DFT results

Q: What does r2SCAN+D3(BJ) give for Sb₂SnTeSe₄ (space group P1)?
A: The energy of mixing from Sb2SnSe5 and Sb2SnTe5 in the P1 structure is 6.112 meV/atom.